Simulation summary

At the PBEsol+DMFT level, Hf substituting for V in VFe4Au [F-43m] (1 in 4) shows a long-time d-shell moment in the paramagnet (maximum over sites) of 1.255 μB and a maximum short-time (τ = 0) d-shell moment of 2.110 μB.
At the PBEsol+DMFT level, a (100) film of LaPdGe$_{2}$Si (ca. 11 Å thick, in the ordered crystal's own setting, outermost La sites occupied by Y) shows a long-time d-shell moment in the paramagnet (maximum over sites) of 0.023 μB, a maximum short-time (τ = 0) d-shell moment of 0.781 μB and an effective mass enhancement of 1.004.
At the PBEsol+DMFT level, a Fe$_{Pt}$ center in L12 CrPt$_{3}$ [Pm-3m] (site fraction 1/24) shows a long-time d-shell moment in the paramagnet (maximum over sites) of 3.448 μB and a maximum short-time (τ = 0) d-shell moment of 3.708 μB.
According to PBEsol+DMFT, a Ge$_{Co}$ center in cubic Mn$_{2}$CoGa [F-43m] (site fraction 1/8) has a long-time d-shell moment in the paramagnet (maximum over sites) of 3.362 μB and a maximum short-time (τ = 0) d-shell moment of 3.565 μB.